Simulation summary

Calculations on Li2NbBiO6 in R-3 with PBEsol yield a c13 of 92.86 GPa, a c33 of 207.2 GPa, a c44 of 90.54 GPa, a ν_H of 0.247, a polycrystalline longitudinal sound velocity of 6.149 km/s and an isotropic aggregate V_S of 3.564 km/s. Calculations on Zr5Ga in P4/mmm with PBEsol yield a bulk modulus B_0 of 103 GPa. Calculations on Mg3ZnO4 in P-6m2 (-0.75% biaxial strain in the (0001) plane) with PET-OMat-S (machine-learned potential) yield a V/N of 11 Å³/atom. Calculations on PdRh3Co6 in Amm2 with PBEsol yield a near-Fermi-level density of states (DOS, window half-width ≈ 0.4 eV) of 1.327 states/eV per atom, a spin polarisation in the vicinity of the Fermi level of -25.86 %, an isotropic shear modulus μ (Hill approximation) of 117.7 GPa, an E_VRH of 303.6 GPa, a frequency of the highest optical mode at Γ in the computed cell of 265.9 cm-1 and a maximum local spin moment of 1.768 Bohr magnetons. Calculations on PtZn3 in P6_3/mmc with r2SCAN+SOC yield a formation energy from the elements of -0.4 eV atom⁻¹. Calculations on CdSnAsSb in R3m with OFR2 yield a near-Fermi-level density of states (DOS, window half-width ≈ 0.2 eV) of 0.056 states/eV per atom. With DD-RSH-CAM, we obtain for ScAl5N6 in P-4m2 (+1.6% biaxial strain in the (110) plane) a theoretical direct band gap of 4.641 eV. Calculations on MnCo2CuN in P4/mmm with HSE06 yield a near-Fermi-level density of states (DOS, window half-width ≈ 0.2 eV) of 0.172 states/eV per atom, a spin polarisation in the vicinity of the Fermi level of -50.34 % and a maximum local spin moment of 3.605 Bohr magnetons.